Pt2ThO6 [P-31m] | hybrid DFT (HSE06) | calculated least direct gap 3.53 eV
ZrPbO4 [#7] | DFT (r2SCAN) | calculated least direct gap 1.99 eV
Al2AgO4 [#11] | DFT (PBEsol) | calculated least direct gap 0.29 eV
Mo2BaS3 [#2] | DFT (r2SCAN) | calculated least direct gap 0.95 eV
Ba2ZrNbO6 [P-3] | hybrid DFT (HSE06) | calculated least direct gap 1.98 eV
InPO4 [Imma] | hybrid DFT (HSE06) | calculated least direct gap 5.23 eV | calculated band gap with spin-orbit coupling 5.15 eV; vs measured: InPO4 (orthorhombic, Cmcm): band gap = 4.5 eV
BeAgNaSiS4 [#82] | hybrid DFT (HSE06) | calculated least direct gap 3.85 eV
TiPtS4 [#164] | hybrid DFT (HSE06) | calculated least direct gap 1.09 eV | calculated band gap with spin-orbit coupling 0.82 eV
Ir2SnTe2S [#7] | hybrid DFT (HSE06) | calculated least direct gap 1.36 eV
ZrTlCsF8 [#15] | hybrid DFT (HSE06) | calculated least direct gap 4.75 eV | calculated band gap with spin-orbit coupling 4.76 eV | density 6.06 g/cm³ | energy above competing phases 39 meV/atom
AlMg2LiTe4 [#121] | hybrid DFT (HSE06) | calculated least direct gap 3.32 eV | calculated band gap with spin-orbit coupling 3.06 eV
ordered Sr0.25Ca0.75Mn2O4 [#6] | hybrid DFT (HSE06) | calculated least direct gap 3.19 eV | density 4.86 g/cm³ | energy above competing phases 48 meV/atom